DFT results

## NaLiHgTe2 (No. 115)
PBE+D3(BJ) results
volume: 30.0 Å³/atom

## ordered In0.5Ga0.5P0.5As0.5 (No. 25)
GGA-PBEsol results
remark: without LO-TO splitting
top optical phonon: 318 cm-1

## CoFe (R-3m)
GGA-PBEsol results
density: 8.845 g/cm³
mean distance to the nearest neighbour: 2.473 Å
lattice constant a: 2.485 Å
lattice constant c: 12.09 Å
mean distance from the Co site to its 12 nearest neighbours: 2.479 Å
measured: CoFe (wairauite, Pm-3m): density 8.23 g/cm³ (calculated from X-ray cell)

## BiSb5Te9, sheet, +2% uniaxial strain in its plane, at right angles to a shortest lattice vector, other dimensions held
GGA-PBE results
hole mass (harmonic mean over directions): 0.855 m_e
energy relative to the unstrained cell: 2.286 meV/atom
uniaxial stress, positive in tension: 1.116 N/m

## Pt2Si3 (P63/mmc), -0.8% biaxial strain in the (0001) plane
GGA-PBE results
density of states within about 0.2 eV of the Fermi level: 0.307 states/eV per atom
energy relative to the unstrained cell: 2.113 meV/atom
mean in-plane stress, positive in tension: -2.603 GPa

## PbZrO2Se (No. 123), external pressure of 7.5 GPa
optB88-vdW results
computed smallest direct gap: 1.015 eV

## Ta3WSi2 (No. 5)
optB88-vdW results
remark: doubtful: it includes the strain energy of another functional's geometry
energy of formation: -0.34 eV/atom

## ordered Mo0.5W0.5Co2 (No. 187)
EAM (force field) results
remark: without LO-TO splitting
top optical phonon: 413 cm-1